First-principles data

Q: What does PBEsol ΔSCF on r2SCAN+rVV10 geometries give for a Ru atom (bonded to 10 C, and to Hf of the surface) of intact adsorbed RuCp2 on am-HfO<sub>2</sub> with a surface F concentration of 6.7 at./nm² (surface concentration Γ = 0.84 nm⁻²) (remark: its lab check passed, but had no case like this; one small patch, and a learned potential made the glass; the surface is metastable, as it has a lower form; its calibration, in a metal, may not carry over; less sure for a transition metal in a compound)?
A: The Ru 3d5/2 binding energy (referenced to the vacuum level of the adsorbate-free surface, calibrated to one measured line) is 286.17 eV.

Task: estimate the RPBE//r2SCAN+rVV10 result for the etch step (*O)SiF3 + HF(g) + NH3(g) → *OH + NH3(g) + SiF4(g) (HF breaking the last Si-O back bond, with NH3 as the proton's relay; once the site has reacted with 2 HF) on amorphous SiO<sub>2</sub> with 1.4 × 10¹⁴ free OH groups/cm² (surface Si with pre-reaction bonds to F of 1.56, 1.57 and 1.58 Å and to O of 1.59 Å, of which the 1.59 Å one breaks, lateral cell area 1.45 nm²) (remark: r2SCAN+rVV10 missed its lab check on barriers; a barrierless path may exist; a higher saddle may lie on the way; one patch of a glass that a learned potential made; one site of one small amorphous model; the saddle covers only a later part of the step; the surface is metastable, as it has a lower form).
Answer: E<sub>act</sub> (adsorbed reactants → TS) 0.24 eV, transition-state energy minus the sum of the isolated reactant energies -0.15 eV and max(E<sub>later</sub> − E<sub>earlier</sub>) over all pairs of states on the reaction pathway, desorption included 0.24 eV